DFT results

Experiment gives BeTe (F-43m) a band gap of 2.8 eV (indirect). Calculations on BeTe [F-43m] with HSE06 hybrid DFT yield a calculated band gap of 2.70 eV.

Calculations on V$_{4}$W [#166] with DFT (PBEsol) yield a bulk resistivity at room temperature of 18.6 uOhm cm.

Calculations on CaLaAgCu [#216] with DFT-LDA yield an elastic stiffness constant C$_{44}$ of 26.82 GPa, a Poisson's ratio (Hill) of 0.328, a longitudinal sound velocity v$_{l}$ (polycrystalline) of 3.800 km s⁻¹, a polycrystalline transverse sound velocity of 1.924 km s⁻¹ and a Debye temperature Θ$_{D}$ from the average sound velocity of 226.2 K.

Calculations on TiRuRhMg [F-43m] (on the lattice of TiRuRhIn) with DFT (PBEsol) yield a dimensionless electron–phonon coupling λ$_{el}$-ph of 0.338 and an electron mean free path λ (300 K) of 7.201 nm.

Calculations on Sr$_{4}$MgAsP$_{7}$ [#8] with r2SCAN meta-GGA (remark: doubtful) yield a hole effective mass m$_{h}$* harmonically averaged over directions of 0.907 mₑ.

Calculations on Hf$_{4}$GaAlN$_{2}$ [#187] with DFT (PBEsol) yield a compression modulus of 167 GPa.

With HSE06 hybrid DFT, we obtain for ilmenite-type MnSnO$_{3}$ [#148] (remark: not the ground state) a maximum local spin moment of 4.409 Bohr magnetons.

Calculations on GaAlBP$_{3}$ [#156] (ε$_{biax}$ = -0.75% in the (0001) plane) with MACE-MPA-0 (machine-learned potential) yield a volume of 17.6 Å3/atom.